Computed values

hcp Ir (space group P63/mmc), +1.2% biaxial strain in the (11-20) plane by HSE06 hybrid DFT (remark: without LO-TO splitting) -> ω_max(Γ) 176 1/cm
CdZn3S3Te (space group Cm), +1.5% uniaxial strain along [100] by DFT (PBEsol) (remark: without LO-TO splitting) -> ω_max(Γ) 300 1/cm
BaLaCuO4 (space group I4mm) by r2SCAN meta-GGA (remark: without LO-TO splitting) -> ω_max(Γ) 561 1/cm
RbAgS (space group P-6m2) by MACE-MPA-0 (machine-learned potential) (remark: without LO-TO splitting) -> ω_max(Γ) 167 1/cm